First-principles data

LDA+U predicts that neutral Pu on the Sr site in SrPuO4 (space group R-3m, rhombohedral) (24-atom cell) has a net μ_spin per cell of 14 Bohr magnetons and a maximum local spin moment of 3.236 Bohr magnetons.
r2SCANh predicts that a neutral Ga-site vacancy (site 3 of 6) in InGa6P5As2 (space group R3m, rhombohedral) (42-atom cell) (remark: doubtful) has a net μ_spin per cell of 0.500 Bohr magnetons and a maximum local spin moment of 0.070 Bohr magnetons.
PBEsol predicts that an Au-for-Si substitution (site 2 of 2) in two-layer pseudowollastonite (calcium metasilicate) (1 in 6) has a net μ_spin per cell of 1 Bohr magnetons and a maximum local spin moment of 0.307 Bohr magnetons.
PBEsol+U predicts that N substituting for O (next to 2 H) in H2FePO5 (space group C2/c) (5% N) (remark: not the ground state) has a net μ_spin per cell of 19 Bohr magnetons and a maximum local spin moment of 4.347 Bohr magnetons.
r2SCAN+rVV10 predicts that Re substituting for Sb (5-fold site) in stibnite Sb2S3 (space group Pnma) (1 in 16) has a net μ_spin per cell of 2 Bohr magnetons.
r2SCAN predicts that a Bi-for-Te substitution in a sheet of Te2SeO7 (1 in 8) has a net μ_spin per cell of 1 Bohr magnetons and a maximum local spin moment of 0.156 Bohr magnetons.
PBEsol predicts that a neutral Si-on-Te antisite in a sheet of YSiTe3 (40-atom cell) has a net μ_spin per cell of 2 Bohr magnetons and a maximum local spin moment of 0.494 Bohr magnetons.
r2SCAN predicts that a neutral S-site vacancy (site 2 of 3) in MnGa2S3Te (space group P1, triclinic) (35-atom cell) has a net μ_spin per cell of 25 Bohr magnetons and a maximum local spin moment of 4.395 Bohr magnetons.
PBEsol predicts that an As-for-S substitution (site 4 of 4) in W3MoS4Se2Te2 (space group P3m1, trigonal) (1 in 16) (remark: doubtful) has a net μ_spin per cell of 0.000 Bohr magnetons and a maximum local spin moment of 0.000 Bohr magnetons.
r2SCAN+D3(BJ) predicts that a neutral Mg-site vacancy in Fr2MgH4 (space group I4/mmm, tetragonal) (63-atom cell) (remark: doubtful: the cell's symmetry or starting geometry may have kept it from a lower structure) has a net μ_spin per cell of 2 Bohr magnetons and a maximum local spin moment of 0.345 Bohr magnetons.
HLE17 gives Sb substituting for Te in Na3TeH (space group P63/mmc) (1 in 6) a net μ_spin per cell of 1 Bohr magnetons and a maximum local spin moment of 0.307 Bohr magnetons.
TASK gives a neutral Al vacancy (site 2 of 4) in GaAl7N8 (space group Fmm2) (48-atom cell) (remark: doubtful: the moment doesn't fit the electron count, so bands are partly filled on this k-mesh) a net μ_spin per cell of 2.778 Bohr magnetons and a maximum local spin moment of 0.380 Bohr magnetons.
r2SCAN gives Si substituting for P in PNO (space group P32) (1 in 18) a net μ_spin per cell of 1 Bohr magnetons and a maximum local spin moment of 0.335 Bohr magnetons.
HSEsol gives a Cr-for-Nb substitution (next to 6 S) in Nb2Pt3S6Se4 (space group P3m1, trigonal) (1 in 6) (remark: doubtful) a net μ_spin per cell of 2.111 Bohr magnetons.
PBEsol gives a S-for-Br substitution in lithium bromide (space group P42/mnm, tetragonal) (1 in 16) a net μ_spin per cell of 0.998 Bohr magnetons and a maximum local spin moment of 0.481 Bohr magnetons.
PBEsol+SOC gives an Ag-for-Mg substitution in CaMgTi2O6 (space group R3, rhombohedral) (1 in 4) a net μ_spin per cell of 0.992 Bohr magnetons, a maximum local spin moment of 0.385 Bohr magnetons and a maximum on-site orbital magnetic moment (absolute value) of 0.074 Bohr magnetons.